At the rev-vdW-DF2 level, NF$_3$ on unpassivated, bare Cu(100) (intact molecule, surface coverage 0.99 nm^-2) (remark: the same calculation in r2SCAN+rVV10 missed its lab check; at best metastable, as a reacted form is lower in r2SCAN+rVV10) shows an E$_{ad}$ (negative values indicate attraction to the surface) of -0.15 eV.